crystal	system	functional	remark	result
β-Si₃N₄(0001) with mixed NH₂ (6.0 per nm²) and NH (6.0 per nm²) termination	reaction Ni(CO)4 → Ni(CO)3* + CO (neutral ligand's displacement), surface cell area 1.50 nm²	transition-state theory on rev-vdW-DF2//r2SCAN+rVV10	not checked against measurements	log k (base 10, s⁻¹) referenced to the adsorbed state, T = 300 °C 4.8; log k (base 10, s⁻¹) referenced to the adsorbed state, T = 400 °C 6.2
α-quartz SiO2(0001) with 9.7 geminal silanols per nm²	etch step (*O)Si(OH)3 + H2O(g) + H2O(g) → *OH + H2O(g) + Si(OH)4(g) (H2O breaking the last Si-O back bond, with a second H2O as the proton's relay; once the site has reacted with 1 H2O), 1.44 nm² cell	transition-state theory on HSE06-D3(BJ)//r2SCAN+rVV10 with a CCSD(T) cluster correction	r2SCAN+rVV10 missed its lab check on barriers; a higher saddle may lie on the way	decadic logarithm of the barrier-crossing rate constant in s⁻¹ from the adsorbed state at 25 °C -30.8; decadic logarithm of the barrier-crossing rate constant in s⁻¹ from the adsorbed state at 250 °C -12.9; decadic logarithm of the barrier-crossing rate constant in s⁻¹ from the adsorbed state at 600 °C -3.4
Si(100)-(2×1):Br with one Br on each dimer atom	etch step (*Si)2(*SiBr)SiBr + Cl(g) → (*Si)2SiBrCl + *SiBr• (Cl• breaking the Si-Si dimer bond), surface unit cell of 1.18 nm²	transition-state theory on RPBE//r2SCAN+rVV10	r2SCAN+rVV10 missed its lab check on barriers; a barrierless path may exist; semilocal DFT tends to lower or remove radicals' barriers	common logarithm of the elementary-step rate constant in s⁻¹ at 25 °C, referenced to the adsorbed state 0.7; common logarithm of the elementary-step rate constant in s⁻¹ at 250 °C, referenced to the adsorbed state 5.7; common logarithm of the elementary-step rate constant in s⁻¹ at 600 °C, referenced to the adsorbed state 8.4
bare α-Al2O3(0001)	reaction SiH(NMe2)3 → SiH(NMe2)2* + NMe2* (dissociative adsorption), 1.37 nm² surface cell	transition-state theory on RPBE//r2SCAN+rVV10	r2SCAN+rVV10 missed its lab check on barriers	decadic logarithm of the unimolecular rate constant (s⁻¹) for reaction of the adsorbed complex at 100 °C 5.0; decadic logarithm of the unimolecular rate constant (s⁻¹) for reaction of the adsorbed complex at 200 °C 6.6; decadic logarithm of the unimolecular rate constant (s⁻¹) for reaction of the adsorbed complex at 300 °C 7.7; decadic logarithm of the unimolecular rate constant (s⁻¹) for reaction of the adsorbed complex at 400 °C 8.5
clean Ge(100)-p(2×2) with buckled dimers	reaction InMe2* → InMe* + Me* (further dissociation; following InMe3 → InMe2* + Me*; the grafted In is bonded to two Ge of the surface), surface cell area 1.28 nm²	transition-state theory on RPBE//r2SCAN+rVV10	not checked against measurements	log10 of k in 1/s for the activated step at a temperature of 100 °C 7.9; log10 of k in 1/s for the activated step at a temperature of 200 °C 8.9; log10 of k in 1/s for the activated step at a temperature of 300 °C 9.5; log10 of k in 1/s for the activated step at a temperature of 400 °C 10.0